compound & symmetry & case & measured & functional & remark & result \\
\hline
rhombohedral TaO (tantalum monoxide) & R-3m & pressure: 4 GPa & - & HISS & - & lowest optical phonon at the zone centre (negative if imaginary) 244.2 cm⁻¹ \\
hexagonal ordered Ge$_{0.5}$Si$_{0.5}$C & P-6m2 & +0.5% uniaxial deformation along [11-20] & - & GFN1-xTB (tight binding) & without LO-TO splitting & top optical phonon 876 cm-1 \\
Nb2WB6 & R-3m & on the lattice of Mo2WB6 & - & r2SCAN & - & density of states within about 0.2 eV of the Fermi level 0.381 states/eV per atom \\
rutile tin dioxide & P4$_{2}$/mnm & - & band gap = 3.5 eV (n-type electrode) & QSGW & - & calculated band gap 3.93 eV \\
LaIrAl3 & I4mm & - & - & r2SCAN & - & elastic constant C33 170.6 GPa; elastic constant C44 40.30 GPa; Poisson's ratio (Hill average) 0.319; longitudinal speed of sound in a polycrystal 4.715 km/s; transverse speed of sound in a polycrystal 2.433 km/s; elastic Debye temperature 297.8 K \\
tetragonal PdCuZr$_{4}$As$_{6}$ & I-42m & - & - & HISS & - & calculated band gap 0.00 eV \\
beta-Sn & I41/amd & -3.6% uniaxial strain along [100], other dimensions held & - & HSE12s & doubtful & energy relative to the unstrained cell 9.557 meV/atom \\
WPt5 & R32 & - & - & HSE06 & - & calculated band gap 0.00 eV \\